First-principles data

RPBE ΔSCF on r²SCAN+rVV10 geometries run on bare θ-TaN(0001), ending in Ta, surface Ta atom (bonded to H and 3 N; level with the adsorbate-free surface's top heavy atom) beside reacted acetic acid (split into C2H3O (on Ta), O (on Ta) and H (on Ta)), θ = 1.12 nm⁻² (remark: its lab check passed, but had no case like this; the surface is metastable, as it has a lower form; its calibration, in a metal, may not carry over; other products may be lower) finished: core-level Ta 4f7/2 binding energy (from the Fermi level, calibrated to one measured line) = 22.68 eV